Formula & Case & Theory & Remark & Result \\
\hline
Σ9 (114)[11̄0] symmetric tilt bicrystal of bcc Mo with interstitial C at the grain boundary & one carbon atom for every 0.21 nm² of grain boundary, elongated normal to it at 0 K with transverse dimensions constrained, 36-site bicrystal of least width 4.5 Å, boundaries separated by 14 Å, strain based on the clean bicrystal's length, positive values tensile & RPBE & - & normal traction at 0% strain -4.2 GPa; normal traction at 3% strain 7.1 GPa; normal traction at 6% strain 16.1 GPa; normal traction at 9% strain 23.0 GPa; normal traction at 12% strain 28.1 GPa; normal traction at 15% strain 31.7 GPa \\
Σ11 (113)[1-10] symmetric tilt grain boundary in fcc Cu & extension normal to the interface at 0 K, in-plane cell vectors frozen, 22-site bicrystal, minimum width 2.5 Å, interfaces 12 Å apart, 450 eV kinetic energy cutoff, strain relative to the solute-free bicrystal length, tensile stress positive & PBEsol & not fully relaxed & normal traction at 23.25% strain 14.2 GPa; normal traction at 24% strain 16.3 GPa \\